First-principles data

At the r2SCAN+U level, Li4MoO5 [I4] shows a formation energy of -2.22 eV per atom.